Calculated properties

formula  symmetry  case  method  result
RhPt2Zn4  I4/mmm, No. 139  point defect Al_Zn, 12.5% Al doping  rev-vdW-DF2  D(E) averaged from about 0.4 eV below to about 0.4 eV above EF 0.289 states/eV per atom
MgCd2SSe2(100) surface  Cmc21, No. 36  thickness t = 6.3 Å  PBEsol  electron affinity 3.94 eV